rev-vdW-DF2 gives Ge5Si3 (space group Pm) (remark: doubtful: it includes the strain energy of another functional's geometry) an enthalpy of formation of 0.04 eV atom⁻¹. vdW-DF-cx predicts that Ca2CuSi (space group Fm-3m) has an enthalpy of formation of -0.28 eV atom⁻¹. PBEsol gives LiIn4F5 (space group I4/m) an enthalpy of formation of -1.87 eV atom⁻¹. N12 gives TiRu4Al3 (space group I4/mmm) an enthalpy of formation of -0.71 eV atom⁻¹.